[OFR2] orthorhombic TiRu3Al5 in #44 (remark: doubtful: it includes the strain energy of another functional's geometry): energy of formation = -0.34 eV/atom
[DFT-PBEsol] rhombohedral Mo2SnB in #160, in the Mo2SnC lattice: calculated band gap = 0.00 eV
[PET-OMat-S (machine-learned potential)] monoclinic Au2Ag2Sn in #15: volume = 19.2 Å³/atom
[DFT-HSE06] MnFe2Co in I4/mmm (remark: doubtful: it relaxed to a cell whose proportions differ from the given one's by over 8%): net moment = 2.97 μB/atom
[MS2] trigonal SrMg2Te3 in #164: hole mass (harmonic mean over directions) = 0.343 m_e
[DFT-PBEsol] rhombohedral LaTiP2 in #166: volume = 19.9 Å³/atom
[DFT-r2SCAN] cubic MnRhCoSi in #216: lowest optical phonon at the zone centre (negative if imaginary) = 230.3 cm⁻¹
[DFT-HSE06] trigonal Nb2CuCS2 in #156: density of states within about 0.2 eV of the Fermi level = 0.196 states/eV per atom, shear modulus (Hill average) = 79.38 GPa, Young's modulus (Hill average) = 204.6 GPa, elastic constant C11 = 280.4 GPa, elastic constant C12 = 85.10 GPa, elastic constant C13 = 107.0 GPa
[DFT-r2SCAN] triclinic ordered ScTe0.5Se0.5 in #1: volume = 23.1 Å³/atom
[rev-vdW-DF2] tetragonal CuSnOS in #129: energy of formation = -0.64 eV/atom
[DFT (LDA)] tetragonal NiAgIn4 in #123: density of states within about 0.2 eV of the Fermi level = 0.375 states/eV per atom
[DFT-HSE06] trigonal InGa2Al3N6 in #156: volume = 11.5 Å³/atom
[DFT-PBEsol] WReO6, nanosheet (remark: doubtful): work function = 6.87 eV
[DFT (LDA)] trigonal InAl2N2Sb in #156: volume = 16.8 Å³/atom
[r2SCAN+D3(BJ)] rhombohedral Bi3Se4 in #166, -2% (0001) biaxial strain: calculated band gap = 0.00 eV
[DFT-HSE06] rhombohedral AsGaCl6 in #148: bulk modulus = 31 GPa
[DFT-r2SCAN] orthorhombic LaZrNO2 in #51, in the LaTiNO2 lattice (remark: doubtful): hole mass (harmonic mean over directions) = 0.570 m_e
[MACE-MPA-0 (machine-learned potential)] rhombohedral KNdO2 in #166, (10-10) plane strained biaxially by +1.5%, remaining dimensions unchanged: energy relative to the unstrained cell = 4.037 meV/atom, mean in-plane stress, positive in tension = 2.267 GPa
[MACE-MPA-0 (machine-learned potential)] HgPb4S5 in R-3m (remark: without LO-TO splitting): top optical phonon = 254 cm-1
[GLLB-SC] tetragonal Sr2TaNbN2O4 in #103 (remark: doubtful): hole mass (harmonic mean over directions) = 0.609 m_e
[DFT-PBEsol] orthorhombic Ta3Co in #63: bulk modulus = 211 GPa
[DFT-HSE06] cubic FePd7 in #225, +2.25% (110) biaxial strain (remark: doubtful: the cells may be in different spin or electronic states, so their differences needn't come from the stated change): density of states within about 0.2 eV of the Fermi level = 0.463 states/eV per atom, spin polarisation near the Fermi level = -65.10 %, largest spin moment on one atom = 3.698 μB
[vdW-DF-C09] tetragonal MnFe3Pt in #107 (remark: doubtful: it includes the strain energy of another functional's geometry): energy of formation = 0.01 eV/atom
[rSCAN] B2 strontium monoxide, 5 GPa: mean electron mass = 0.50 m_e; vs measured: SrO (Fm-3m) at ambient pressure: electron mass 0.77 m_e (polaron, Hall mobility)
[DFT (LDA)] orthorhombic Ru5Ir in #65: density of states within about 0.2 eV of the Fermi level = 0.982 states/eV per atom
[DFT-r2SCAN] orthorhombic Ba3HfTi2O9 in #38, -2.25% (010) biaxial strain: mean electron mass = 1.73 m_e
[PBEsol+SOC] Cr4IrCoSi2 in P-4m2 (remark: doubtful): density of states within about 0.2 eV of the Fermi level = 0.810 states/eV per atom, largest spin moment on one atom = 1.881 μB, largest orbital moment on one atom, in size = 0.067 μB
[PET-OMAD-S+D3(BJ) (machine-learned potential)] tetragonal Ba4BiTe2Br in #139: lowest optical phonon at the zone centre (negative if imaginary) = 36.37 cm⁻¹
[DFT-HSE06] hexagonal La3CuTiS7 in #173: calculated smallest direct gap = 2.681 eV, shear modulus (Hill average) = 29.92 GPa, Young's modulus (Hill average) = 77.63 GPa, elastic constant C11 = 109.8 GPa, elastic constant C12 = 38.27 GPa, elastic constant C13 = 49.15 GPa
[DFT-PBEsol] tetragonal Pt5NiAg4 in #123: density of states within about 0.2 eV of the Fermi level = 0.804 states/eV per atom, spin polarisation near the Fermi level = -20.68 %, largest spin moment on one atom = 0.780 μB, magnetocrystalline anisotropy (positive for an easy axis) = -0.088 meV/atom, magnetocrystalline anisotropy per volume (positive for an easy axis) = -0.928 MJ/m³, orbital moment of the most magnetic element = 0.018 μB
[DFT-r2SCAN] orthorhombic CoAl2SO8 in #65, -0.8% (001) biaxial strain: net moment = 0.08 μB/atom
[DFT (LDA)] rhombohedral Y3O2 in #166: volume = 16.8 Å³/atom